Calculations on C4H11NO2Te in Pmn2_1, orthorhombic (at 1.5 GPa) with M11 yield a computed electronic band gap of 8.89 eV.
Calculations on the francium zinc cadmium arsenide Fr2ZnCdAs2 in P-6m2, hexagonal (+1.5% biaxial strain in the (0001) plane, other dimensions held) with r2SCAN+D4+SOC yield a computed electronic band gap of 0.00 eV.
With hybrid DFT (HSE06), we obtain for the barium tin sulfide BaSn3S4 in Cmmm, orthorhombic a computed electronic band gap of 0.37 eV.
Calculations on the Ti-Zn-Ga compound Ti6ZnGa in Pm-3, cubic (+4.5% biaxial strain in the (001) plane) with DFT (LDA) yield a computed electronic band gap of 0.00 eV.
Calculations on C4H3N3 in Pc, monoclinic (at 1.5 GPa) with HSE06+D3(BJ) yield a computed electronic band gap of 5.41 eV.
Calculations on ordered Cd0.2Zn0.8O in I4/mmm, tetragonal with DFT (r2SCAN) yield a computed electronic band gap of 0.49 eV.
Calculations on barium digermanide in P-3m1, trigonal with r2SCAN+D3(BJ) yield a computed electronic band gap of 0.00 eV. When BaGe2 (orthorhombic, Pnma) is measured, the band gap is 1.0 eV.
With hybrid DFT (HSE06), we obtain for the cesium scandium bromide Cs3ScBr6 in Fm-3m, cubic a computed electronic band gap of 4.80 eV.
Calculations on the Cu-In-Sn-Bi compound Cu3InSn3Bi in Pmm2, orthorhombic with mBEEF yield a computed electronic band gap of 0.00 eV.
With hybrid DFT (HSE06), we obtain for the cesium lead mercury chloride Cs2PbHgCl6 in I4/mmm, tetragonal a computed electronic band gap of 2.21 eV.
Calculations on Nb2MoWS6Se2 in P1 (-3% biaxial strain in the (001) plane) with HSE06+D3(BJ) (remark: doubtful: the cells may differ in a second way, such as a distortion that only some of them made, so their differences needn't come from the stated change) yield a computed electronic band gap of 0.00 eV.
With HISS, we obtain for the zinc gallium tin antimonide ZnGaSnSb3 in Imm2, orthorhombic (remark: doubtful) a computed electronic band gap of 0.57 eV.